Calculated properties

H2O adsorbed on Hf/N-terminated HfN(100) by detailed balance with unit sticking on rev-vdW-DF2 (remark: this method missed its lab check on binding energies) -> log10 k$_{des}$ (s⁻¹) at 200 °C 7.3, log10 k$_{des}$ (s⁻¹) at 300 °C 8.6, log10 k$_{des}$ (s⁻¹) at 400 °C 9.4